Compound  Symmetry  Case  Theory  Remark  Result
Sn2STe  Pmc2_1  Sb substitutional on Te, site fraction 1/8  HSE  doubtful  energy of substitution 1.14 eV
Sc2AgLiSe4  I-4  -  GGA-PBEsol  -  hole conductivity effective mass (directional harmonic mean) 1.774 mₑ; polycrystalline shear modulus in the Voigt-Reuss-Hill approximation 7.42 GPa; Young's modulus (Voigt–Reuss–Hill average) 20.99 GPa; stiffness matrix element C11 46.39 GPa; stiffness matrix element C12 36.38 GPa; stiffness matrix element C13 38.82 GPa